1. monoclinic copper germanium sulfide: HSEsol magnetic moment per atom 0.00 Bohr magnetons per atom
2. PtAl7W12O48 [P1, triclinic]: r²SCAN calculated band gap Eg 1.24 eV